Compound & Symmetry & System & Theory & Remark & Result \\
\hline
polar orthorhombic (Pca21) HfO2 with Zr on 25% of the cation sites, with the dopants filling adjacent cation planes in turn, normal to the polar phase's a axis & - & stress-free, Hf24Zr8O64 cell & HSE06 & not checked against measurements & VRH bulk modulus 219 GPa; shear modulus (Voigt–Reuss–Hill average) 117 GPa \\
β-Ga2O3 & - & nitrogen interstitial, spin-polarized, total moment 0 μB at charge state +3 and 1 μB at charge state +2, not the lowest-energy structure but a metastable one at charge state +3 & HISS & the same atoms are lower as another defect; the host also self-traps holes; such barriers missed their lab check, and real ones can be far lower & hole capture barrier Eb (classical, CCD, initial charge state q = +2) 0.00 eV; Marcus barrier for valence-band hole capture by the +2 charge state 0.00 eV \\
an isolated pair of neutral H and B atoms & - & lowest electronic state found, relative to the separate atoms & scalar-relativistic MP2 & not checked against measurements & V(r = 0.25 Å) 112.6 eV; V(r = 0.3 Å) 80.65 eV; V(r = 0.35 Å) 58.71 eV; V(r = 0.4 Å) 42.95 eV; V(r = 0.45 Å) 31.34 eV; V(r = 0.5 Å) 22.66 eV \\
a shorted capacitor of tetragonal (P4mm) KNbO3 (001) between SrO-ended SrIrO3(001) electrodes & - & 17 cation planes thick, ending in NbO2, cubic perovskite SrIrO3 strained to fit the film, abrupt single-domain model & r2SCAN+rVV10 & not checked against measurements; carriers spilled into the film in r2SCAN+rVV10, so barriers and fields reflect a pinned band edge, not the interface & zero-field P⊥ of the film-center structure 27.4 μC cm⁻² \\
monoclinic HfO2 & P21/c & vacancy of Hf, net spin 1 μB at charge -1 and 0 μB at charge -2, in a metastable form at charge -1 & HSE06 & one charge is never the lowest (negative U); the host also self-traps holes; from an extrapolated curve; such barriers missed their lab check, and real ones can be far lower & hole capture barrier Eb (classical, CCD, initial charge state q = -2) 0.06 eV \\
Pt(111) slab, initially bare, with O surface coverage of 30.0 atoms per square nanometre & - & removal of one surface atom as PtO2(g), 0.80 nm² surface cell & rev-vdW-DF2//r2SCAN+rVV10 & not checked against measurements; a rebuilt layer, which a real surface needn't reach; an upper bound; r2SCAN+rVV10's magnetism here may be an artefact & energy of removal at the most favourable site found, using surface ligands where any are needed 6.57 eV \\
8-formula-unit SrTiO3 perovskite supercell with 1 Y substituted for Ti and 1 F for O & - & most stable configuration found, fully relaxed cell, P1 symmetry & PBEsol & not checked against measurements & min. optical phonon freq. at Γ (40 atoms/cell, no NAC) 69 cm-1; maximum zone-center optical frequency ω_max for the 40-atom cell excluding LO-TO splitting 810 cm-1 \\
clean (100) surface of silicon with p(2×2) ordering of buckled dimers & - & O atom (bonded to H and C) of intact adsorbed CF3COOH, adsorption density 0.85 nm⁻² & HSE06 ΔSCF on r2SCAN+rVV10 geometries & at best metastable, as a reacted form is lower & O 1s BE (vs. E_vac of the adsorbate-free surface, one-point calibration to experiment) 538.00 eV \\